Compound  Symmetry  System  Theory  Surface energy [J/m^2]
(103)-oriented tetragonal SrAu2Al2 surface  I4/mmm, No. 139  -  r²SCAN  0.93
(103)-oriented orthorhombic BaMg5Sn2 surface  Immm, No. 71  -  r²SCAN  0.64
(21-31)-oriented hexagonal YCuAl surface  P-62m, No. 189  -  r²SCAN  1.48
(011)-oriented monazite-type thorium silicate surface  -  -  r²SCAN  0.79
NiTeO4  P21/c  (10-1) surface  r²SCAN  1.13
CuGe2As3  Cc  (101) surface  r2SCAN+rVV10  0.83
(201)-oriented orthorhombic Y3TaN4 surface  Cmmm, No. 65  -  r²SCAN  1.16
(100)-oriented tetragonal Ti8W7 surface  P42/mnm, No. 136  -  r²SCAN  2.49